DFT results

crystal, space group, theory, formation energy from the elements [eV/atom]
NaAcPb2Se2S2, Imm2, DFT-r2SCAN, -1.36
Sr2NiCuP2, #187, DFT-r2SCAN, -0.95